Computed values

Task: estimate the r2SCAN+rVV10 result for the reaction AsH* → As* + H* (decomposition of an adsorbed fragment; the group's H moves to a surface Ge atom that is bonded to its site) bridging neighbouring atoms of two dimers in one row (Ge and Ge) on Si(001)-2×1 slab with Ge as its top layer and no other adsorbates (2.36 nm² cell).
Answer: length of the new hydrogen–germanium bond in the reaction product 1.54 Å